| Crystal | System | Theory | Remark | Result |
|---|---|---|---|---|
| a-Ga-Zn-O (cation ratio Ga:Zn = 1:5) | Zn atom (with a share of the trapped electrons; neighbours O at 2.00, 2.00 and 2.09 Å; nearest metal Zn at 2.43 Å; 2.25 Å from the defect) at interstitial H (charge -1; as a hydroxyl; nearest metals Zn at 2.2 Å, Zn at 2.4 Å, Zn at 2.4 Å, Zn at 2.4 Å and Zn at 2.8 Å) | HSE06 on r²SCAN geometries | such values missed their lab check; a learned potential made the glass; it may ionize in a larger cell; metals trap two of the electrons, and in HSE06 such forms are almost never as stable as charge +1; includes a lasting rearrangement of the glass | ⁶⁷Zn quadrupole coupling constant (C_Q) 16.9 MHz; quadrupole asymmetry parameter η 0.50 |
| amorphous In-Zn oxide (In:Zn = 1:5) | Zn atom (bonded to 5 O at 1.95 to 2.23 Å), defect-free, quenched sample 4 | r²SCAN | such values missed their lab check; a learned potential made the glass | ⁶⁷Zn quadrupole coupling constant (C_Q) 6.2 MHz; quadrupole asymmetry parameter η 0.50 |
| a-In-Zn-O (cation ratio In:Zn = 1:2) | Zn atom (bonded to 5 O at 1.98 to 2.19 Å), quenched, defect-free, sample ID 3 | r²SCAN | such values missed their lab check; a learned potential made the glass | ⁶⁷Zn quadrupole coupling constant (C_Q) -6.9 MHz; quadrupole asymmetry parameter η 0.63 |
| a-In-Zn-O (cation ratio In:Zn = 1:3) | Zn atom (bonded to 4 O; 2.74 Å from the defect) at interstitial H (charge +1; as a hydroxyl; nearest metals Zn at 2.2 Å, Zn at 2.3 Å, Zn at 2.5 Å, Zn at 2.7 Å and Zn at 2.7 Å) | LAK on r²SCAN geometries | such values missed their lab check; a learned potential made the glass | ⁶⁷Zn quadrupole coupling constant (C_Q) 22.8 MHz |
| amorphous 1:3:6 indium-gallium-zinc oxide | Zn atom (bonded to 4 O; 3.49 Å from the defect) at an O vacancy holding two H (charge +2; as one H on metal and a hydroxyl; the missing O was bonded to 1 Ga and 3 Zn; nearest metals Ga at 1.6 Å, Zn at 2.1 Å, Zn at 2.1 Å, Zn at 2.6 Å and In at 3.4 Å) | LAK on r²SCAN geometries | such values missed their lab check; a learned potential made the glass | ⁶⁷Zn quadrupole coupling constant (C_Q) 13.9 MHz |
| a-Ga-Zn-O (cation ratio Ga:Zn = 1:2) | Zn atom (with a share of the trapped electrons; neighbours O at 1.98, 2.10 and 2.16 Å; nearest metal Zn at 2.37 Å; 3.68 Å from the defect) at interstitial H (charge -1; as a hydroxyl; nearest metals Ga at 2.3 Å, Zn at 2.4 Å, Ga at 2.6 Å, Ga at 2.7 Å and Zn at 2.8 Å) | r²SCAN | such values missed their lab check; a learned potential made the glass; it may ionize in a larger cell; metals trap two of the electrons, and in HSE06 such forms are almost never as stable as charge +1 | ⁶⁷Zn quadrupole coupling constant (C_Q) -20.9 MHz; quadrupole asymmetry parameter η 0.63 |
| amorphous In-Ga-Zn oxide (In:Ga:Zn = 3:2:1) | Zn atom (bonded to 5 O at 1.90 to 2.33 Å), defect-free, quenched sample 6 | r²SCAN | such values missed their lab check; a learned potential made the glass | ⁶⁷Zn quadrupole coupling constant (C_Q) 22.7 MHz; quadrupole asymmetry parameter η 0.78 |
| a-Ga-Zn-O (cation ratio Ga:Zn = 2:1) | Zn atom (bonded to 4 O; 3.45 Å from the defect) at interstitial H (charge +1; as a hydroxyl; nearest metals Ga at 2.3 Å, Zn at 2.5 Å, Zn at 2.5 Å, Ga at 2.9 Å and Ga at 3.1 Å) | HSE06 on r²SCAN geometries | such values missed their lab check; a learned potential made the glass | ⁶⁷Zn quadrupole coupling constant (C_Q) 5.7 MHz |
| amorphous 4:1:1 indium-gallium-zinc oxide | Zn atom (neighbours O at 1.93, 1.98, 2.00 and 2.40 Å; H at 1.69 Å; nearest metal Ga at 2.92 Å; 1.69 Å from the defect) at interstitial H (charge -1; as H on metal; nearest metals Zn at 1.7 Å, In at 1.8 Å, Ga at 2.8 Å, In at 3.3 Å and In at 3.4 Å) | LAK on r²SCAN geometries | such values missed their lab check; a learned potential made the glass; usually not the lowest form at this charge | ⁶⁷Zn quadrupole coupling constant (C_Q) -21.6 MHz; quadrupole asymmetry parameter η 0.49 |
| amorphous 4:2:3 indium-gallium-zinc oxide | Zn atom (bonded to 3 O and 1 H; to 4 O without the defect; 2.13 Å from the defect) at an O vacancy with one H 2.7 Å away (charge -1; as H on metal; the missing O was bonded to 1 In, 1 Ga and 1 Zn; the metals nearest to the vacant site are Zn at 1.8 Å, In at 1.8 Å, In at 2.8 Å, In at 2.9 Å and Ga at 3.1 Å) | r²SCAN | such values missed their lab check; a learned potential made the glass; metals trap two of the electrons, and in HSE06 such forms are almost never as stable as charge +1 | ⁶⁷Zn quadrupole coupling constant (C_Q) -46.3 MHz; quadrupole asymmetry parameter η 0.68 |
| amorphous 10:1:1 indium-gallium-zinc oxide | Zn atom (neighbours O at 1.93, 1.93, 1.96 and 2.08 Å; nearest metal In at 2.95 Å; 2.21 Å from the defect) at an O vacancy (charge +2; the missing O was bonded to 3 In and 1 Zn; nearest metals In at 2.0 Å, Zn at 2.2 Å, In at 2.2 Å, In at 2.9 Å and Zn at 3.1 Å) | HSE06 on r²SCAN geometries | such values missed their lab check; a learned potential made the glass; includes a lasting rearrangement of the glass | ⁶⁷Zn quadrupole coupling constant (C_Q) 22.2 MHz; quadrupole asymmetry parameter η 0.67 |
| amorphous 1:4:1 indium-gallium-zinc oxide | Zn atom (bonded to 4 O; 3.86 Å from the defect) at an O vacancy (charge +2; the missing O was bonded to 1 In, 1 Ga and 1 Zn; nearest metals Ga at 2.4 Å, Zn at 2.6 Å, In at 2.6 Å, Ga at 2.8 Å and Ga at 2.9 Å) | r²SCAN | such values missed their lab check; a learned potential made the glass | ⁶⁷Zn quadrupole coupling constant (C_Q) 42.4 MHz; quadrupole asymmetry parameter η 0.44 |